Computed values

Task: estimate the r2SCAN result for the (01-12) surface plane of delafossite AgInO2 (O termination above AgIn).
Answer: filled surface states above valence top 0.14 eV and tensile surface stress averaged over directions 0.9 N/m

Task: estimate the r²SCAN+U result for the (110) surface of NiP2O6 (C2/c) (ending in Ni over half a plane of Ni and O).
Answer: filled surface states above valence top 0.31 eV, empty surface states below conduction bottom 2.44 eV and tensile surface stress averaged over directions -0.9 N/m

Task: estimate the r2SCAN result for the (0001) surface plane of hexagonal perovskite Ba3ZnRu2O9 (a half layer of Zn termination above 3 O).
Answer: filled surface states above valence top 0.50 eV and tensile surface stress averaged over directions -0.7 N/m

Task: estimate the r²SCAN+rVV10 result for the (10-1) surface plane of Na3HoCl6 (P2_1/c, No. 14) (Cl termination above Cl) (remark: 4f levels left out).
Answer: filled surface states above valence top 0.38 eV and tensile surface stress averaged over directions 0.0 N/m

Task: estimate the r²SCAN+rVV10 result for the (10-10) surface plane of NH4In(HPO3)2 (P6_3mc, No. 186) (O termination above HP (out of NH2InP), 2 O, 2 H, NHIn (out of NH2InP), O, 2 O, H and H2P2).
Answer: filled surface states above valence top 1.89 eV, empty surface states below conduction bottom 0.45 eV and tensile surface stress averaged over directions 0.9 N/m

Q: What does r²SCAN+U give for the (001) surface plane of Co3Cr4(PO4)6 (P-1, No. 2) (O termination above Cr, O and P)?
A: The filled surface states above valence top is 0.19 eV, the empty surface states below conduction bottom is 0.29 eV and the tensile surface stress averaged over directions is 0.0 N/m.

Q: What does r2SCAN give for the (0001) surface plane of CaAl2O(BO3)2 (R-3c, No. 167) (a half layer of Ca termination above O3B)?
A: The filled surface states above valence top is 0.35 eV, the empty surface states below conduction bottom is 1.00 eV and the tensile surface stress averaged over directions is -1.9 N/m.

Task: estimate the r2SCAN result for the (10-2) surface plane of K2Na2IrO4 (P2_1/c, No. 14) (K termination above Na).
Answer: filled surface states above valence top 0.11 eV and tensile surface stress averaged over directions 0.1 N/m

Task: estimate the r2SCAN result for the (010) surface of ZnAlON (Pmc21) (ending in Zn over N).
Answer: filled surface states above valence top 0.43 eV, empty surface states below conduction bottom 0.27 eV and tensile surface stress averaged over directions -0.7 N/m

Q: What does r²SCAN+U give for the (10-10) surface plane of BaAg2MnV2O8 (P-3, No. 147) (AgO (out of AgVO2) termination above VO (out of AgVO2) and O)?
A: The filled surface states above valence top is 0.16 eV and the tensile surface stress averaged over directions is 0.1 N/m.

Q: What does r²SCAN+U give for the (001) surface of Zn2Fe(PO4)2·4H2O (P21/c) (ending in O (out of PO) over O, H, P (out of PO) and H)?
A: The filled surface states above valence top is 0.32 eV and the tensile surface stress averaged over directions is -0.1 N/m.

Q: What does r2SCAN give for the (011) surface plane of MoTe2O7 (P2_1/c, No. 14) (a half layer of O termination above Te)?
A: The filled surface states above valence top is 0.41 eV and the tensile surface stress averaged over directions is 0.3 N/m.

Q: What does r2SCAN give for the (001) surface of Gd2SiO5 (C2/c) (ending in Gd over O)?
A: The filled surface states above valence top is 0.13 eV, the empty surface states below conduction bottom is 0.54 eV and the tensile surface stress averaged over directions is 0.2 N/m.

Q: What does r2SCAN give for the (001) surface plane of ordered inverse spinel MgIn2O4 (P4_122, No. 91) (a half layer of In termination above O, MgInO3, In, MgInO3, O, In and MgInO4)?
A: The filled surface states above valence top is 0.77 eV and the tensile surface stress averaged over directions is 1.0 N/m.

Task: estimate the r2SCAN result for the (001) surface plane of Ba(BF4)2 (C2/m, No. 12) (2 F termination above B).
Answer: filled surface states above valence top 0.44 eV and tensile surface stress averaged over directions 0.5 N/m

Task: estimate the r2SCAN result for the (10-10) surface plane of CaSnTeO6 (P-31c, No. 163) (Sn (out of SnTe) termination above 2 O, 2 O, Te (out of SnTe) and 2 O).
Answer: filled surface states above valence top 1.00 eV, empty surface states below conduction bottom 2.26 eV and tensile surface stress averaged over directions -0.6 N/m